{"compound": "NbMo4Si", "space_group": "Amm2", "system": "+1% uniaxial strain parallel to [001]", "method": "r²SCAN", "remark": "without LO-TO splitting", "maximum zone-center phonon frequency (no LO-TO splitting) [cm⁻¹]": 313}
{"compound": "YBiO2I2", "space_group": "P4mm", "method": "r2SCAN+D3(BJ)", "remark": "without LO-TO splitting", "maximum zone-center phonon frequency (no LO-TO splitting) [cm⁻¹]": 478}
{"compound": "ZrNb2AlC2", "space_group": "P63/mmc", "method": "GGA-PBEsol", "remark": "without LO-TO splitting", "maximum zone-center phonon frequency (no LO-TO splitting) [cm⁻¹]": 639}
{"compound": "ordered Sn0.5Ge0.4Si0.1", "space_group": "Imm2", "method": "r²SCAN", "remark": "without LO-TO splitting", "maximum zone-center phonon frequency (no LO-TO splitting) [cm⁻¹]": 345}